Computed values

clean Si(001)-(2×1) surface, reaction C2H4(g) → C2H4* (addition to dangling bonds; one C atom bonds to each site) at neighbouring atoms of two dimers in one row (bare Si and bare Si), 2.36 nm² cell / rev-vdW-DF2//r2SCAN+rVV10 (remark: not checked against measurements) / ΔE_ads before reaction (negative if bound): -0.72 eV
α-cristobalite SiO2(101) with 4.9 single silanols per nm², reaction O-H* + MoOCl4 → O-MoCl4(OH)* (addition across a double bond), 1.63 nm² cell / RPBE//r2SCAN+rVV10 (remark: not checked against measurements) / ΔE_ads before reaction (negative if bound): 0.29 eV / E_rxn (product vs. separated reactants): 0.86 eV